formula	symmetry	system	functional	relative weight of the Wigner coherence term in κ_lat at 300 K (BTE with an ML interatomic potential) [%]	MLIP-BTE ratio of four-phonon to total scattering for heat-conducting modes at T = 300 K [%]	cutoff MFP giving half of the total lattice thermal conductivity at 300 K by the BTE with a machine-learned force field [nm]	κ_L along a at 300 K (MLIP, BTE) [W/(m·K)]	lattice contribution to the thermal conductivity along b at 300 K (Boltzmann transport, ML interatomic potential) [W/(m·K)]	κ_L,c(300 K) from MLIP + phonon BTE [W/(m·K)]
Ba2Sn3O8	#166	temperature: 300	Boltzmann equation in PET-MAD, on a structure that the potential relaxed and DFT didn't	4.00	4.0	45.8	9.13	9.13	6.46
NaCdSb	#62	temperature: 300	Boltzmann equation in PET-MAD, on a structure that the potential relaxed and DFT didn't	14.00	12.0	17.4	0.70	0.99	1.23
ZnAl4Sb4Te	#160	temperature: 300	Boltzmann equation in PET-MAD, on a structure that the potential relaxed and DFT didn't	0.65	19.4	158.9	20.08	20.08	15.81
Cu3VS4	P-43m	temperature: 300	Boltzmann equation in PET-MAD, on a structure that the potential relaxed and DFT didn't	1.30	14.0	137.0	8.30	8.30	8.30
Zn2TaN3	#44	temperature: 300	Boltzmann equation in PET-MAD, on a structure that the potential relaxed and DFT didn't	0.31	6.3	141.5	55.13	37.03	41.04
Co2OsGe4	#88	temperature: 300	Boltzmann equation in PET-MAD, on a structure that the potential relaxed and DFT didn't	14.00	16.0	16.6	2.41	2.41	2.17
Be2GeO4	#148	temperature: 300	Boltzmann equation in PET-MAD, on a structure that the potential relaxed and DFT didn't	1.75	2.9	230.8	25.80	25.80	38.23
delafossite CuInO2	R-3m	temperature: 300, grain: 50	Boltzmann equation in PET-MAD, on a structure that the potential relaxed and DFT didn't	1.00	7.0	68.4	14.73	14.73	25.13
Cs4TiSiAs4	#23	temperature: 300	Boltzmann equation in PET-OMat, on a structure that the potential relaxed and DFT didn't	12.91	13.5	8.3	0.34	0.25	1.33
NaTa3Ir3CuSn2Sb2	#160	temperature: 300	Boltzmann equation in PET-MAD, on a structure that the potential relaxed and DFT didn't	1.85	4.9	27.5	6.15	6.15	1.65
ordered Cs1.5K0.5PdC2	#8	temperature: 300	Boltzmann equation in PET-MAD, on a structure that the potential relaxed and DFT didn't	12.09	16.7	6.3	0.52	0.52	4.92
Ba2YAsO6	#225	temperature: 300	Boltzmann equation in PET-MAD, on a structure that the potential relaxed and DFT didn't	2.28	7.7	34.2	10.51	10.51	10.51
Cu6TaNbTe4Se4	F-43m	temperature: 300	Boltzmann equation in PET-MAD, on a structure that the potential relaxed and DFT didn't	2.63	10.7	110.9	4.18	4.18	4.18
LiGaGeSi2As2	R3m	temperature: 300	Boltzmann equation in PET-MAD, on a structure that the potential relaxed and DFT didn't	1.32	12.3	99.4	24.84	24.84	5.33
NaAgAl2O4	#164	temperature: 300	Boltzmann equation in PET-MAD, on a structure that the potential relaxed and DFT didn't	2.06	7.0	23.7	30.24	30.24	8.65
Sr3B2O6	#167	temperature: 300	Boltzmann equation in PET-MAD, on a structure that the potential relaxed and DFT didn't	41.14	19.4	1.5	1.21	1.21	1.02